Simulation summary

Q: What does DFT-r2SCAN give for Rb3TaO4 in Pnma?
A: The average QTAIM atomic volume of Rb is 26.9 Å^3, the average QTAIM atomic volume of Ta is 12.3 Å^3 and the average QTAIM atomic volume of O is 20.2 Å^3.

Q: What does DFT-r2SCAN give for KPd2O3 in R-3m, no. 166?
A: The energy spacing of the two uppermost valence bands is 0.00 eV.

Task: estimate the DFT-r2SCAN result for Ba2TmAg5S6 in C2/m, no. 12 (remark: 4f levels left out).
Answer: calculated bandgap energy 1.67 eV

Task: estimate the DFT-r2SCAN result for YScRhPt in P4mm, no. 99.
Answer: electronic DOS at the Fermi energy 0.50 per eV per atom

Q: What does DFT-r2SCAN give for Ba2Cu2US5 in C2/m, no. 12?
A: The U 5f-band center vs. VBM (occupied states) is -0.96 eV, the number of electrons in occupied 3p states per S atom is 5.0 and the S 3p-band center vs. VBM (occupied states) is -3.51 eV.

Q: What does r2SCAN+U+rVV10 give for Bi2FeO(SeO3)2Cl3 in P21/m, no. 11?
A: The m* of holes at 5° from the c-axis is 1.6 m_0, the hole mass along the b-axis is 2.0 m_0 and the effective hole mass along a direction tilted 5° from the normal to the b–c plane is 4.6 m_0.

Q: What does DFT-r2SCAN give for LaY2Mg3Ir2Pd in Amm2, no. 38?
A: The ωp is 2.92 eV, the Fermi-surface rms average of vF is 3.53 ×10⁵ m/s, the resistivity–mean free path product (ρλ) is 22.0 ×10⁻¹⁶ Ω m², the smallest principal plasma frequency is 2.53 eV, the plasma frequency along the direction where it is highest is 3.49 eV and the resistivity–mean free path product along the best axis is 14.9 ×10⁻¹⁶ Ω m².

Q: What does DFT-r2SCAN give for Sc5MgAu6 in Immm, no. 71?
A: The ωp is 4.65 eV, the Fermi-surface rms average of vF is 5.36 ×10⁵ m/s, the resistivity–mean free path product (ρλ) is 12.8 ×10⁻¹⁶ Ω m², the smallest principal plasma frequency is 3.96 eV, the plasma frequency along the direction where it is highest is 5.23 eV and the resistivity–mean free path product along the best axis is 10.2 ×10⁻¹⁶ Ω m².

Q: What does DFT-r2SCAN give for Ag2Au2Sn in P4/mbm, no. 127?
A: The resistivity–mean free path product along the worst axis is 13.5 ×10⁻¹⁶ Ω m².

Q: What does DFT-r2SCAN give for TaVMo3 in Cmcm, no. 63?
A: The 5d-projected local density of states at the Fermi level per eV per tantalum atom is 0.42, the 3d-projected local density of states at the Fermi level per eV per vanadium atom is 0.48 and the 4d-projected local density of states at the Fermi level per eV per molybdenum atom is 0.42.

Q: What does DFT-r2SCAN give for Rb4YPu3O12 in I4/mmm, no. 139?
A: The m*_DOS (electrons) is 17 m_0, the CB effective density of states at 300 K is 1.8e+21 cm^-3, the energy difference from the first conduction band to the next with the same spin is 0.00 eV, the energy distance to the bottom of the conduction band of opposite spin is 0.04 eV, the effective mass of a hole (m*h) is 3.6 m_0 and the hole DOS effective mass is 3.8 m_0.

Q: What does DFT-HSE06 give for BaMnSi2S6 in C2/c, no. 15?
A: The calculated minimum direct band gap is 3.31 eV.

Q: What does DFT-HSE06 give for orthorhombic Cr2Mo3O12?
A: The calculated minimum direct band gap is 4.20 eV.

Task: estimate the DFT-r2SCAN result for YAg4In in F-43m, no. 216.
Answer: G 40.2 GPa, E-modulus 105 GPa, Poisson's ratio 0.31, mass density 8.79 g/cc, inverse volume compressibility 92.0 GPa and universal anisotropy factor AU 0.21

Task: estimate the r2SCAN with spin–orbit coupling result for SrCeMoN4 in P21/m.
Answer: valence-band spin splitting 0.00 meV, VB spin-splitting coefficient α 0.00 eV Å, spin-orbit-induced spin splitting in the conduction band 0.00 meV and linear spin-splitting coefficient of the conduction band 0.00 eV Å

Q: What does DFT-r2SCAN give for Ga2Al2Sb2O9 in Pbam, no. 55?
A: The Bader partial charge averaged over Ga sites is 1.99 e, the Bader partial charge averaged over Al sites is 2.59 e, the Bader partial charge averaged over Sb sites is 1.98 e and the Bader partial charge averaged over O sites is -1.46 e.

Q: What does DFT-r2SCAN give for Zr3Ni4Bi4 in I-42m, no. 121?
A: The Bader partial charge averaged over Zr sites is 1.52 e, the Bader partial charge averaged over Ni sites is -0.73 e and the Bader partial charge averaged over Bi sites is -0.41 e.

Task: estimate the DFT-r2SCAN result for Mg2Rh3Sb in Cmmm.
Answer: ωp 3.97 eV, Fermi-surface rms average of vF 4.82 ×10⁵ m/s, resistivity–mean free path product (ρλ) 18.2 ×10⁻¹⁶ Ω m², smallest principal plasma frequency 3.05 eV, plasma frequency along the direction where it is highest 4.40 eV and resistivity–mean free path product along the best axis 13.8 ×10⁻¹⁶ Ω m²

Task: estimate the DFT-r2SCAN result for SrYMnS4 in P-1, no. 2.
Answer: electric field gradient Vzz at Sr 3.59 ×10²¹ V/m², asymmetry parameter η of the Sr EFG tensor 0.72, unsigned quadrupole coupling constant (QCC) of Sr 26.5 MHz, highest zero-field quadrupole resonance frequency of the Sr nuclei 4.23 MHz, electric field gradient Vzz at Y 5.94 ×10²¹ V/m² and asymmetry parameter η of the Y EFG tensor 0.74

Q: What does DFT-r2SCAN give for Ti2CuGa in P4/mmm, no. 123?
A: The ΔEf is -0.34 eV/atom.

Q: What does DFT-r2SCAN give for CaSc2Se3 in Immm?
A: The resistivity–mean free path product along the worst axis is 20.1 ×10⁻¹⁶ Ω m².

Q: What does DFT-r2SCAN give for SrCeN2 in R-3m, no. 166?
A: The energy spacing of the two uppermost valence bands is 0.00 eV.

Q: What does DFT-r2SCAN give for Na5Ho4Si4O16F in I-4?
A: The average QTAIM atomic volume of Na is 8.4 Å^3, the average QTAIM atomic volume of Ho is 12.4 Å^3, the average QTAIM atomic volume of Si is 2.7 Å^3, the average QTAIM atomic volume of O is 15.1 Å^3 and the average QTAIM atomic volume of F is 11.4 Å^3.

Task: estimate the DFT-r2SCAN result for ZrNi5Si2 in Immm, no. 71.
Answer: volume-normalised absorption cross-section of a small spherical particle in water over 400–700 nm 18 μm²/μm³ and volume-normalised absorption cross-section of a small spherical particle in water over 700–1350 nm 4.7 μm²/μm³